| Crystal | Symmetry | Functional | Result |
|---|---|---|---|
| Sn3Ge | C2/m | r2SCAN | mean interatomic distance between tin and its 4 nearest neighbouring atoms 2.782 Å |
| Sr2SnSiO6 | P21 | r2SCAN | mean interatomic distance between tin and its 4 nearest neighbouring atoms 1.987 Å |
| SnSi2C3 | Imm2 | r2SCAN | mean interatomic distance between tin and its 4 nearest neighbouring atoms 2.160 Å |
| Cu4SnPbTe6 | Cm | r2SCAN | mean interatomic distance between tin and its 4 nearest neighbouring atoms 2.828 Å; mean interatomic distance between lead and its 4 nearest neighbouring atoms 2.958 Å |
| SnAs (tin monoarsenide) | C2/m, No. 12 | r2SCAN+D3(BJ) | mean interatomic distance between tin and its 4 nearest neighbouring atoms 2.696 Å |
| AlSn2GeC3N | Pm, No. 6 | HSE06 | mean interatomic distance between tin and its 4 nearest neighbouring atoms 2.136 Å; mean interatomic distance between germanium and its 4 nearest neighbouring atoms 1.988 Å |
| ordered ZnSnP0.5As1.5 | C2, No. 5 | HSE06 | mean interatomic distance between tin and its 4 nearest neighbouring atoms 2.593 Å |
| AgAuSnO2 | C2/c, No. 15 | r2SCAN | mean interatomic distance between tin and its 4 nearest neighbouring atoms 2.226 Å |
| HfSn5Se12 | C2, No. 5 | PBEsol | mean interatomic distance between tin and its 4 nearest neighbouring atoms 2.551 Å; mean interatomic distance between hafnium and its 4 nearest neighbouring atoms 2.639 Å |
| SnPbGe3Si3 | Pm, No. 6 | r2SCAN | mean interatomic distance between tin and its 4 nearest neighbouring atoms 2.632 Å; mean interatomic distance between lead and its 4 nearest neighbouring atoms 2.707 Å |
| ordered Sn0.5Si2.5Pb | Cm, No. 8 | r2SCAN | mean interatomic distance between tin and its 4 nearest neighbouring atoms 2.648 Å; mean interatomic distance between lead and its 4 nearest neighbouring atoms 2.698 Å |